First-principles data

Crystal & Space group & System & Theory & Energy of formation [eV] \\
\hline
Al$_{16}$Rh$_{7}$Ti$_{6}$ & Fm-3m, #225 & neutral Al-site vacancy (9-fold site), 29-atom cell, from the pure elements & TM & 2.86 \\